Calculations on RuO(CH₂CHCHCH₂)* → RuO* + CH₂CHCHCH₂* on Ru(10-11) with rev-vdW-DF2 yield a d(Ru–C) at the transition state for the bond being cleaved of 3.20 Å, an absolute value of the transition-state imaginary frequency, frozen slab of 81 cm^-1, a net Bader charge of the adsorbate at the transition state of -1.14 e and a ΔE_ZPE‡ for the forward reaction of -0.11 eV.